Computed values

compound & symmetry & case & functional & remark & result \\
\hline
InAlAsSb & R3m & Si at the As position, 14.3% Si-doped & LDA & - & DOS within ~0.4 eV of EF 0.429 states/eV per atom \\
HfNb3S8 & P-3m1 & - & GGA-PBE & - & DOS within ~0.4 eV of EF 0.460 states/eV per atom \\
WReSe4 & Cm & 2D sheet, 2 monolayers & PBE+SOC & - & work function φ 4.15 eV \\
HfZrN2 & P-6m2 & (11-20) surface, 7.9 Å film & GGA-PBE & - & average distance from each atom to its closest neighbor 2.169 Å; height difference between the highest and lowest nuclei in the film 6.328 Å; minimum distance between any two atoms 2.073 Å \\
(010) Ta2NbCN2 surface & Amm2 & film thickness 18.3 Å & r2SCAN+rVV10 & - & DOS within ~0.2 eV of EF 0.323 states/eV per atom \\
SrCaBr3Cl & R3m & - & GGA-PBE & - & cell volume per atom 31.3 Å³ per atom \\
Al5P3As2 & R3m & Sn at the As position (site 1 of 2), site fraction 1/6 & revPBE+D3(BJ) & doubtful: the moment doesn't fit the electron count, so bands are partly filled on this k-mesh & total spin magnetic moment of the cell 0.555 Bohr magnetons; max. atomic spin moment ms 0.218 Bohr magnetons \\
In2GaAs3 & I-4m2 & (100) surface, 8.4 Å film & SCAN & - & electron affinity 3.97 eV \\
TaNb6P7 & P-6m2 & neutral P vacancy (site 4 of 4), periodic cell with 42 atoms & GGA-PBE & doubtful: the moment doesn't fit the electron count, so bands are partly filled on this k-mesh & total spin magnetic moment of the cell 0.504 Bohr magnetons; max. atomic spin moment ms 0.031 Bohr magnetons \\
V3TaNb2C6 & P-6 & - & GGA-PBEsol & - & E_f 0.00 eV per atom \\
Sn8Se3S5 & Cm & - & LDA & - & electron effective mass 0.21 m0 \\
TiNb3Al2C2 & P3m1 & - & r²SCAN & - & DOS within ~0.4 eV of EF 0.348 states/eV per atom \\
TaW3S6Te2 & P3m1 & Sb at the Te position (9-fold site), site fraction 1/6 & PBE+D3(BJ) & - & DOS within ~0.4 eV of EF 0.188 states/eV per atom \\
(110) CoRhAl2 surface & P4/mmm & film thickness 8.3 Å & r2SCAN+rVV10 & - & magnetization M 0.14 μ_B/atom \\
HfTiNbN3 & Imm2 & - & GGA-PBEsol & - & E_f -1.71 eV per atom \\
B2 MgAu & Pm-3m & (110) surface, 11.5 Å film & GGA-PBEsol & - & average distance from each atom to its closest neighbor 2.796 Å; height difference between the highest and lowest nuclei in the film 9.347 Å; minimum distance between any two atoms 2.756 Å \\